Simulation summary

crystal & symmetry & case & method & result \\
\hline
MgGa2SnO6 & R3 & - & r2SCAN meta-GGA & K/G 2.14; vl 7.20 km/s; transverse elastic wave velocity vt 3.86 km/s; average sound speed v_avg 4.31 km/s; Debye temperature 588 K; minimum lattice thermal conductivity 1.7 W/mK \\
ScUBr6 & C2/m & - & r2SCAN+rVV10 & density-of-states mass md* for holes 27 m₀; effective DOS Nv (T = 300 K) 3.5e+21 cm^-3; energy separation to the next valence band of the same spin 0.00 eV \\
La3Zn8 & Immm & - & r2SCAN meta-GGA & bulk modulus B0 65 GPa \\
BaCaAu & P21/c & - & r2SCAN meta-GGA & EFG tensor eigenvalue Vzz for Ba 3.95 ×10²¹ V/m²; asymmetry parameter η of the Ba EFG tensor 0.52; absolute value of eQV_zz/h at the barium nucleus 22.6 MHz; highest nuclear quadrupole resonance frequency of barium 11.8 MHz; EFG tensor eigenvalue Vzz for Ca 2.66 ×10²¹ V/m²; asymmetry parameter η of the Ca EFG tensor 0.24 \\
Ba3YMo2O9 & Cm & - & r2SCAN+U & EFG tensor eigenvalue Vzz for Y -1.72 ×10²¹ V/m²; asymmetry parameter η of the Y EFG tensor 0.21 \\
Mg2NbIr3 & Cmmm & recoil-free γ-ray resonance absorption by iridium-193 & r2SCAN meta-GGA & ⟨δ⟩ relative to Ir metal 0.37 mm/s \\
RbGd(SO4)2·H2O & P21/c & recoil-free γ-ray resonance absorption by gadolinium-155 & r2SCAN meta-GGA & isomer shift δ at the Gd site referred to a source embedded in SmPd3 0.61 mm/s; Gd quadrupole coupling constant -1.78 mm/s; EFG tensor eigenvalue Vzz for Gd -4.05 ×10²¹ V/m²; asymmetry parameter η of the Gd EFG tensor 0.87 \\
PtAs2 & Pa-3 & - & r2SCAN meta-GGA & energy offset between the first and second valence bands 0.53 eV \\
Ni6CuGa3 & P21/m & - & r2SCAN meta-GGA & EFG tensor eigenvalue Vzz for Cu 1.60 ×10²¹ V/m²; asymmetry parameter η of the Cu EFG tensor 0.01; absolute value of eQV_zz/h at the copper nucleus 8.52 MHz; highest nuclear quadrupole resonance frequency of copper 4.26 MHz \\
Cu4Zn4Al & I4/mmm & - & r2SCAN meta-GGA & intraband plasma frequency 8.64 eV; vF,rms 12.6 ×10⁵ m/s; figure of merit ρ0λ 8.53 ×10⁻¹⁶ Ω m²; lowest free-carrier plasma energy 8.30 eV; maximum plasma energy ħω_p 8.80 eV; ρλ product along the best axis 8.31 ×10⁻¹⁶ Ω m² \\
CaY2Zn6 & P6/mmm & - & r2SCAN meta-GGA & atomic volume 20.2 Å3/atom \\
Ca3Zn4Ge4 & Immm & - & r2SCAN meta-GGA & ⟨V_Bader⟩(Ca) 14.5 Å3; ⟨V_Bader⟩(Zn) 18.6 Å3; ⟨V_Bader⟩(Ge) 26.6 Å3 \\
Pu3PO3 & R-3 & - & r2SCAN meta-GGA & shortest Pu–O bond length 2.32 Å; shortest Pu–P bond length 2.91 Å \\
Ti4Sb2P & Pbam & - & r2SCAN meta-GGA & intraband plasma frequency 1.89 eV; vF,rms 1.84 ×10⁵ m/s; figure of merit ρ0λ 28.0 ×10⁻¹⁶ Ω m²; lowest free-carrier plasma energy 1.60 eV; maximum plasma energy ħω_p 2.16 eV; ρλ product along the best axis 21.2 ×10⁻¹⁶ Ω m² \\
Cs2Rb2CdSb2 & R-3m & - & r2SCAN+rVV10 & E above hull 7 meV atom⁻¹; cohesive energy Ec 1.99 eV/atom; crystallographic density Dx 3.64 g cm⁻³; formation energy with SOC -0.546 eV/atom \\
Np2CmO6 & P-3m1 & - & r2SCAN meta-GGA & size of the spin moment per neptunium atom with spin-orbit interaction included 2.12 Bohr magnetons; size of the spin moment μS per curium atom with spin-orbit interaction included 6.23 Bohr magnetons; total ms (with SOC) 11.60 μB per formula unit \\